Simulation summary

## tellurium(IV) oxide (P21/c)
r2SCAN+rVV10 results
density ρ: 5.42 g/cm3
formation energy ΔE_cp relative to the most competing phases: 25 meV atom⁻¹
cohesive energy (E_coh): 3.83 eV/atom
measured: TeO2 (P41212): cohesive energy 3.57 eV per atom (heats of formation); TeO2 (paratellurite, P43212): density 6.018 g/cm³ (X-ray)

## TlSbF4 (Cmc21)
r2SCAN+rVV10 results
ΔH_f: -2.3 eV/atom

## Cs6Cu2F9 (Cm)
DFT-PBE results
ΔH_f: -2.3 eV/atom

## CsSrSb (P4/nmm)
HSEsol results
total magnetic moment per atom: 0.0 μ_B/atom

## La3SbSe6 (Pm)
hybrid DFT (HSE06) results
calculated band gap: 1.8 eV

## CaCu2TeBr2 (P-3m1)
HSEsol results
calculated smallest valence-to-conduction band separation at the same k-point: 1.59 eV
calculated electronic band gap E_g with SOC included: 0.39 eV
density ρ: 4.71 g/cm3
formation energy ΔE_cp relative to the most competing phases: 4 meV atom⁻¹

## K3In2Bi3 (Cmcm)
r2SCAN+rVV10 results
total magnetic moment per atom: 0.0 μ_B/atom

## ReGaSi (I4mm)
hybrid DFT (HSE06) results
calculated band gap: 0.6 eV

## BaLa4Sb4Se (I4/mmm)
DFT (r2SCAN) results
density ρ: 5.87 g/cm3
formation energy ΔE_cp relative to the most competing phases: 28 meV atom⁻¹
cohesive energy (E_coh): 4.72 eV/atom
Fermi-level density of states: 0.021 per eV per atom

## AuI2Br (P21/c)
r2SCAN+D4 results
total magnetic moment per atom: 0.0 μ_B/atom

## AgSbCl6 (R-3)
r2SCAN+rVV10 results
density ρ: 3.70 g/cm3
formation energy ΔE_cp relative to the most competing phases: 16 meV atom⁻¹
cohesive energy (E_coh): 2.60 eV/atom

## Co2TeSe (P-6m2)
r2SCAN+rVV10 results
density ρ: 7.90 g/cm3
formation energy ΔE_cp relative to the most competing phases: 113 meV atom⁻¹
cohesive energy (E_coh): 3.91 eV/atom
Fermi-level density of states: 0.58 per eV per atom